PdCo2Ta4Se12, neutral Se monovacancy (site 6 of 6) in a sheet, vs. pure elements, 38 atoms/cell / TM (remark: doubtful: it includes the strain energy of another functional's geometry) / formation energy 2.53 eV
ordered AlP0.125As0.625Sb0.25 (Cm, No. 8), neutral Al monovacancy (site 3 of 8), calculated in a cell of 32 atoms / HSE (remark: doubtful: the moment doesn't fit the electron count, so bands are partly filled on this k-mesh) / computed widest gap near the Fermi level 0.506 eV / computed gap between filled and empty levels 0.000 eV / net spin moment of the cell 2 μB / largest spin moment on one atom 0.302 μB
BaCaZnAs2 (Cmc21), (110) surface, 8.4 Å film / GGA-PBEsol / ionization potential 3.09 eV
ordered Mg2.5Zn0.5Ga2 (P4/mmm, No. 123) / DFT-LDA / density of states within about 0.2 eV of the Fermi level 0.354 states/eV per atom
RhNi2Zn3(101) slab (P4/mmm, No. 123), film thickness 8.3 Å / AM05 (remark: doubtful: it includes the strain energy of another functional's geometry) / surface energy 2.61 J/m2
CsNaPH(11-20) slab (P3m1, No. 156), film thickness 15.2 Å / optB86b-vdW / ionization potential 3.05 eV
Na2ZnO2 (P21/c, No. 14), neutral Na monovacancy (site 1 of 2), vs. pure elements, 40 atoms/cell / r²SCAN / formation energy 3.18 eV
NbMoN2 (Pmma, No. 51), neutral Nb monovacancy, calculated in a cell of 32 atoms / r2SCAN+D3(BJ) / density of states within about 0.4 eV of the Fermi level 0.397 states/eV per atom